formula	space group	system	theory	remark	result
gas-phase reaction Ta(iPr)Cl4 → TaHCl4 + propene	-	-	transition-state theory on PBE0-D3(BJ)	not checked against measurements; the saddle lies below the separated products	log10 k_uni (s⁻¹) in the high-pressure limit at 200 °C 1.1; log10 k_uni (s⁻¹) in the high-pressure limit at 300 °C 3.2; log10 k_uni (s⁻¹) in the high-pressure limit at 400 °C 4.6
alpha-quartz germanium dioxide	#152	N replacing O, defect charge 0, electron spin 1/2, point symmetry ~C1	hybrid DFT (HSE06)	-	integrated spin density summed over all Ge sites 0.00 electrons; integrated spin density summed over all N sites 0.92 electrons; integrated spin density summed over all O sites 0.07 electrons
Rh(111) (clean surface)	-	C atom (bonded to H and 2 C, and to Rh of the surface; one of 6 alike) of intact adsorbed benzene, 1.01 nm⁻² coverage	PBEsol ΔSCF on r2SCAN+rVV10 geometries	its lab check passed, but had no case like this	C 1s XPS peak position on a Fermi-referenced binding-energy scale calibrated with one measured line 284.36 eV
Ti(NH2)Cl3* → TiCl3* + NH2* on N/Ti-terminated TiN(100)	-	-	rev-vdW-DF2	-	Ti-N separation at the saddle point for the dissociating bond 4.20 Å; transition-state imaginary-mode wavenumber with immobile slab atoms, sign dropped 77 1/cm; q_ads(TS), net Bader charge -0.92 e; ZPE correction to E_a,fwd -0.06 eV
AlN(10-10) surface passivated with one fluorine atom on every top-layer aluminum and one hydrogen atom on every top-layer nitrogen	-	etch step *AlF + *NH + HF(g) + HF(g) → *AlF-F + *NH-H + HF(g) (HF splitting its H-F bond over AlF and NH, with a second HF as the proton's relay), A_cell = 0.93 nm²	RPBE//r2SCAN+rVV10	not checked against measurements	activation energy from the adsorbed state 2.39 eV; E_TS (relative to separated reactants) 2.12 eV; reverse activation energy relative to the adsorbed products 0.44 eV
CuAu-I ordered In0.5Ga0.5As	#115	H interstitial defect next to a H interstitial defect, ordered alloy, lowest-energy configuration for each charge state	hybrid DFT (HSE06)	not checked against measurements	formation energy change ΔE_form of the defect in charge state 0 for a -1.5% hydrostatic change in cell volume 36 meV; formation energy change ΔE_form of the defect in charge state 0 for a +1.5% hydrostatic change in cell volume -35 meV; change in defect formation energy at -2% biaxial strain in the (001) plane for charge state 0 47 meV; change in defect formation energy at +2% biaxial strain in the (001) plane for charge state 0 -41 meV; formation-energy shift for charge state 0 at -1% strain under uniaxial stress along [100] of the tetragonal cell 11 meV; formation-energy shift for charge state 0 at +1% strain under uniaxial stress along [100] of the tetragonal cell -11 meV
gaseous SnI3	-	name: tin triiodide	ωB97M-V without VV10//ωB97X-D3(BJ)	not checked against measurements	mean static electronic polarisability 23.4 Å³
ionizing electron–molecule collision e + Pd(O2CH) → O2CH + Pd⁺ + 2e in the gas phase	-	-	B2GP-PLYP-D3(BJ)//ωB97X-D3(BJ)	not checked against measurements	thermochemical threshold at 0 K 11.35 eV
silicon	-	Au on a lattice site next to In on a lattice site, total magnetization (μB): 1 for q = -1, 0 for q = -2	HISS	such values missed their lab check	Franck-Condon photoionization energy for electron release from charge -2 0.29 eV; E_em^vert (h⁺ capture, initial q = -2) 1.13 eV
the first transition state in the aqueous oxidation of the Ge-Ge bond of Ge(OH)3-GeH3 (a cluster model of germanium) by H2O2	-	3 further explicit waters, etchant at 1 mol/L, multistep oxidation; at this point: Ge-O forms and 2 H transfers	ωB97M-V/SMD//B3LYP-D4	-	Ge-Ge Wiberg bond order (bond to the leaving group) 0.89; IAO charge on the central Ge atom 1.32 e; IAO charge on the leaving Ge 0.24 e; Wiberg bond index (WBI) for the incipient Ge–O bond 0.38
inward diffusion of H at the Ru/Si-terminated CsCl-type RuSi(110) surface	-	H coverage 1.4 atoms/nm², from the most stable surface site to the most stable subsurface site up to 2.15 Å deep, tunneling neglected	rev-vdW-DF2 + harmonic transition-state theory	not checked against measurements	log₁₀(k/s⁻¹) at 200 °C 1.2; log₁₀(k/s⁻¹) at 300 °C 3.3; log₁₀(k/s⁻¹) at 400 °C 4.7
bixbyite indium oxide	-	B interstitial defect, N_defect = 1e20 cm^-3, charge state +3, free-carrier scattering omitted	HSE06 (partly with r2SCAN force constants) + T-matrix and Boltzmann transport	the same calculation in r2SCAN missed its lab check on dopants that give free carriers; the defect's scattering is probably a little low	lattice thermal conductivity (LTC) at T = 200 K 14.0 W/mK; lattice thermal conductivity (LTC) at T = 400 K 7.39 W/mK; lattice thermal conductivity (LTC) at T = 600 K 5.33 W/mK
monoclinic gallium oxide	-	Li replacing Ga, tetrahedral Ga position, defect charge -2, defect conc. 1E20/cm³, carrier–phonon scattering omitted, directional avg.	HSE06 (partly with r2SCAN force constants) + T-matrix and Boltzmann transport	the same calculation in r2SCAN missed its lab check on dopants that give free carriers; the defect's scattering is probably a little low; the change in the bonds probably reaches beyond the atoms calculated	κ_L (300 K, boundary MFP 20 nm) 5.05 W/mK; κ_L (300 K, boundary MFP 100 nm) 7.93 W/mK; κ_L (300 K, boundary MFP 1000 nm) 11.9 W/mK
inward diffusion of O at the Al-terminated γ-TiAl(110) surface	-	indices of the four-atom cell, 1.5 O atoms/nm², from its most stable site up to 2.15 Å deep to that 2.15 to 5 Å deep	BEEF-vdW on rescaled rev-vdW-DF2 geometries	not checked against measurements	energy barrier for the entire pathway, neglecting zero-point vibrational energy 1.35 eV
first intermediate in the aqueous cleavage of the B-O bond of BF2-OSi(OH)3 (a cluster model of borosilicate glass) by water (helped by H3PO4)	-	3 further explicit waters, etchant at 1 mol/L, associative path; at this point: adduct	B3LYP-D4/C-PCM	-	interatomic distance r(B-O) for the bond to the departing group 1.416 Å
the gas-phase dissociative electron attachment e⁻ + SiF2(OMe) → SiF(OMe) + F⁻	-	-	r2SCAN-D4//ωB97X-D3(BJ)	not checked against measurements	thermochemical threshold at 0 K 1.46 eV
alpha-alumina	-	C replacing O next to Ge replacing Al, charge -1, atom: Al with 1 C at 1.86 Å and 5 O at 1.88 to 2.06 Å, 1.9 Å from the defect	PBEsol ΔSCF on r2SCAN geometries	such values missed their lab check, which had only other elements	Al 2p core-level shift relative to the perfect crystal -1.58 eV
shorted MIM capacitor with a wurtzite AlN(0001) layer and LaNiO3(001) electrodes (NiO2 termination)	-	8 cation planes thick, cubic perovskite LaNiO3 strained to fit the film, single domain, at the interface that the polarization points away from	r2SCAN+rVV10	not checked against measurements; an electrode reconstructed; an interface reacted	areal density of N-N bonds 2.4 per nm²; shortest length of N-N bonds 1.11 Å; mean length of N-N bonds 1.11 Å
gas-phase ion-pair formation e⁻ + GeH3(NEtMe) → GeH2(NEtMe)⁺ + H⁻ + e⁻	-	-	B2GP-PLYP-D3(BJ)//ωB97X-D3(BJ)	not checked against measurements	thermochemical threshold at 0 K 9.06 eV
Al(111) (clean surface)	-	intact adsorbed MeOH, 0.91 nm⁻² coverage	r2SCAN on r2SCAN+rVV10 geometries	-	work function after adsorption 3.32 eV
a Ge dangling bond (backed by three Ge) with added H near the interface of SiO2 on Ge(001)	-	0.7 Å into the Ge from interface 1	hybrid DFT (HSE06)	one site in one model; a lower structure may be missing; not checked against measurements	hydrogen binding energy (positive when bound, relative to the free atom) for a charge-conserving reaction at q = 0 3.10 eV; energy required to remove H as a free atom with E_F at the top of the Ge valence band 3.05 eV; energy required to remove H as a free atom with E_F at the center of the Ge bandgap 2.72 eV; binding energy E_b with respect to a free H atom (E_F at the Ge CBM, E_b > 0 if bound) 2.39 eV
one nitrogen atom introduced into the amorphous W2N structure	-	in one cell, at the most stable site, with nearby atoms W 2.10, W 2.12, W 2.12, W 2.16, W 2.21, W 2.22 Å away	DFT (r2SCAN)	a learned potential made the glass	ν_min of the three N modes (host fixed) 468 1/cm; second-highest of the three vibrational frequencies of N in the frozen host 490 1/cm; N vib. freq. (highest of 3, fixed host) 555 1/cm
ZrN	Fm-3m	free-standing 0.46 nm thick (100) film, 2 atomic layers, 300 K, current along [011]	PBEsol + non-self-consistent spin-orbit coupling on rescaled r2SCAN geometries	not checked against measurements	G_ball/W (ΔE_F = -0.2 eV) 6.80 G₀/nm; G_ball/W (ΔE_F = -0.1 eV) 7.42 G₀/nm; G_ball/W (ΔE_F = +0.1 eV) 8.22 G₀/nm; G_ball/W (ΔE_F = +0.2 eV) 8.37 G₀/nm
amorphous InGaZnO4 of low density (5.24 g/cm³)	-	O atom (bonded to 1 Ga and 2 Zn; 2.98 Å from the defect) at an O vacancy holding one H (charge -1; as H on metal; the missing O was bonded to 2 In and 2 Zn; nearest metals In at 1.5 Å, In at 2.1 Å, Zn at 2.5 Å, Zn at 2.6 Å and Ga at 3.9 Å)	LAK on r2SCAN geometries	such values missed their lab check; a learned potential made the glass; metals trap two of the electrons, and in HSE06 such forms are almost never as stable as charge +1	¹⁷O QCC (C_Q) 2.85 MHz